Calculated properties

At the level of a mean-field microkinetic model on r²SCAN+rVV10//rev-vdW-DF2 (worse than guessing on published processes), Rh(100) surface under thermal ALD of Rh with [RhCl(PF3)2]2 and HCOOH supplied in turn (doses: 10 Pa for 2 s then 100 Pa for 10 s, with 5 s purges) (remark: this model missed its lab check) shows a lowest temperature of the ALD window (scanned from 50 to 400 °C) of 125 °C and a highest temperature of the ALD window (scanned from 50 to 400 °C) of 375 °C. According to r2SCAN, an In atom (neighbours O at 2.11, 2.14, 2.18 and 2.24 Å; H at 1.85 Å; nearest metal Zn at 2.82 Å; 1.85 Å from the defect) at an O vacancy holding one H (charge 0; as H on metal; the missing O was bonded to 2 In and 1 Ga; nearest metals In at 1.7 Å, In at 2.1 Å, Ga at 2.9 Å, Zn at 3.0 Å and Ga at 3.1 Å) in reduced-density amorphous InGaZnO4 (ρ = 5.53 g cm⁻³) (remark: not checked against measurements; a learned potential made the glass; it may ionize in a larger cell; this method's Ga and In couplings were 30 to 70% too small in two measured radicals; the isotropic part lacks core polarization; this form is never the stable one in HSE06) has an isotropic ¹¹⁵In hyperfine coupling of -4.4 MHz, a principal ¹¹⁵In hyperfine value (smallest in size) of -30.3 MHz, a principal ¹¹⁵In hyperfine value (middle in size) of -38.7 MHz and a principal ¹¹⁵In hyperfine value (largest in size) of 55.9 MHz. At the r²SCAN+rVV10 level, monoclinic (P21/c) Hf0.5Zr0.5O2 with Cr on 18.8% of the cation sites and compensating vacancies on 4.69% of the O sites (stress-free, one quasi-random Hf13Zr13Cr6O61 cell) shows a monoclinic angle of 98.8 degrees and a volume per cation site of 33.80 Å³. According to harmonic transition-state theory on optB88-vdW//rev-vdW-DF2, the reaction Ru(Me-amd)2(CO)2* → Ru(CH3NC(CH3)NCH2)(Me-amd)(CO)2* + H* on Ru(10-15) precovered with 5.9 NH per nm² (1.69 nm² cell, Me-amd: N,N'-dimethylacetamidinate) (remark: the same calculation in rev-vdW-DF2 missed its lab check on clean surfaces' barriers; the layer rearranges into a higher form than its reference, and a lower one may exist; the search may have missed a lower arrangement of the layer; may be too fast, as any rise to the separated fragments isn't counted) has a log10 of the forward rate constant in s⁻¹ (200 °C) of 6.9, a log10 of the forward rate constant in s⁻¹ (300 °C) of 8.0, a log10 of the forward rate constant in s⁻¹ (400 °C) of 8.9 and a log10 of the reaction probability per collision from the gas (300 °C, if the layer doesn't block it) of 0.0. According to r2SCAN, a single oxygen vacancy flanked by 2 N that substitute for 2 O, near the interface of amorphous SiO2 on amorphous InGaZnO4 (depth in a-InGaZnO4 = 6.4 Å, relative to interface 1) (remark: one site in one model; a metastable level in HSE06; the glass itself may hold the carrier; a nearby site is lower; a lower state of another sort isn't counted; includes a wider rearrangement of the stack; an unsure charge correction; the same calculation in HSE06 missed its lab check) has a transition level above valence band of amorphous InGaZnO4 (+4/+3) of 0.12 eV. At the PBE0-D3(BJ)//ωB97X-D3(BJ) level, the gas-phase ion-pair formation e⁻ + VPhCl3 → VPhCl2⁺ (rearranged) + Cl⁻ + e⁻ (remark: not checked against measurements) shows a thermochemical threshold energy at 0 K of 7.76 eV. According to PBEsol, perovskite SrZrO3 with 1 Ga for Zr and 1 F for O in 8 formula units (lowest arrangement found, stress-free, space group P1, pseudocubic axes a ≤ b ≤ c) (remark: not checked against measurements; the cell is polar, so this may be a frozen ferroelectric's response; includes local shifts around the defects) has an ionic polarization from formal charges of 1.4 μC/cm². At the r²SCAN+rVV10 level, the band of the Si-N stretch of NH2 bonded to Si (mixed with the motion of the slab's own bonds; 5 modes per cell) at the reacting site before the step N-H* + Hf(NMe2)4 → N-Hf(NMe2)3* + HNMe2 on (0001) face of beta-Si3N4 carrying 6.0 NH2 sites and 6.0 NH sites per nm² (A_cell = 1.5 nm²) shows a mean length of the stretching bonds of 1.728 Å and a Cartesian force constant between the bond's two atoms (along the bond) of 20.2 eV/Å². According to r²SCAN+rVV10//rev-vdW-DF2, the reaction SiH3Cl* → SiH3* + Cl* on Si-terminated Mo3Si(110) precovered with 8.9 Si per nm² (1.35 nm² cell) (remark: the same calculation in rev-vdW-DF2 missed its lab check on clean surfaces' barriers) has an activation barrier from the adsorbed reactant of 0.45 eV, a reverse activation barrier from the separately adsorbed products of 1.53 eV and an energy of the transition state relative to the gas-phase reactant of 0.06 eV. At the PBEsol level, P42/nmc tetragonal Hf0.75Zr0.25O2, Sc on 12.5% of cation sites, compensating O vacancies on 3.12% of O sites (relaxed lattice parameters and positions (zero stress), one Hf21Zr7Sc4O62 SQS, no configurational averaging) (remark: not checked against measurements; the tetragonal cell is distorted, and is tetragonal only on average) shows a mean optical permittivity of 5.21. According to rev-vdW-DF2 on r²SCAN+rVV10 geometries, one H2S molecule on suspended single-layer hexagonal BN with a 10-atom vacancy of two fused hexagonal rings, each of the 8 rim atoms bearing one H (inequivalent top and bottom sides of the relaxed defect, top assigned to one of them by convention) (remark: r2SCAN+rVV10 missed its lab check on the few such cases measured; partly strain, at r2SCAN+rVV10's lattice constant) has an energy relative to the free gas (at the transition state for passing through) of 0.188 eV and a barrier to pass through the sheet from its physisorption well on the upper side of 0.44 eV. According to PW6B95-D3(BJ)//ωB97X-D3(BJ), the homogeneous gas-phase protolytic reaction between Al(CH3)2Cl and PH3 producing Al(CH3)2(PH2) and HCl (remark: the same calculation in ωB97M-V missed its lab check on activation energies; the saddle lies below the separated products) has an activation enthalpy at 298 K (from separated reactants, singlet path) of 100.2 kJ/mol. According to r2SCAN, As-doped Si3Ge (P-4m2, 0.521% of Si sites substituted, 1.9×10²⁰ cm⁻³) (ordered alloy host, neutral dopants in a periodic supercell, site with 2 Si and 2 Ge neighbors, lattice fixed at undoped r2SCAN values, C2v site, without spin-orbit coupling) (remark: the same calculation in HSE06 missed its lab check; another form is close in energy, and other methods may prefer it) has a theoretical change in the band gap (undoped host with as many electrons in jellium) of 0.001 eV. At the HSE06 level, the scandium-fluorine pair (Sc_Si–F_i) in 4H-SiC (4H polytype, charge +1, spin 1/2, on the quasi-cubic site of Si, about Cs symmetry, nucleus: Si with 4 C at 1.86 to 1.89 Å, 4.47 Å from the atom with the most spin, mean of 2 alike) shows a net spin on the atom (in its Voronoi cell) of 0.010 electrons, a net p spin on the atom (in its PAW sphere) of 0.006 electrons and a net d spin on the atom (in its PAW sphere) of 0.002 electrons. At the PBEsol level, (0001) cleavage with Pt replacing Co atoms at the fracture plane in Co (P6_3/mmc) (4.78 Pt atoms/nm² (1 per 4 primitive surface cells), charge-neutral supercell, cleaved between atomic layers 1.98 Å apart) shows a rigid separation energy (at a rigid opening of 0.25 Å) of 0.416 J/m², a rigid separation energy (at a rigid opening of 0.45 Å) of 1.055 J/m², a rigid separation energy (at a rigid opening of 0.52 Å) of 1.298 J/m², a rigid separation energy (at a rigid opening of 0.65 Å) of 1.742 J/m², a rigid separation energy (at a rigid opening of 0.9 Å) of 2.520 J/m² and a rigid separation energy (at a rigid opening of 1.4 Å) of 3.638 J/m². According to r²SCAN+rVV10 on rescaled r²SCAN geometries, interstitial C in Ta2N (P-31m) (C takes a site of N and pushes that atom out, under 1 bar each of CH4 and H2, if no compound forms) (remark: not checked against measurements; the lowest interstitial has a host atom off its site, which may take a high barrier to reach; in the undisturbed crystal it would dissolve less, bind to vacancies more strongly and perhaps move faster; beyond the dilute limit, so only a formal value) has a log10 of the solubility in C atoms per host atom (100 °C) of -1.1, a log10 of the solubility in C atoms per host atom (400 °C) of 1.7 and a log10 of the solubility in C atoms per host atom (800 °C) of 3.3.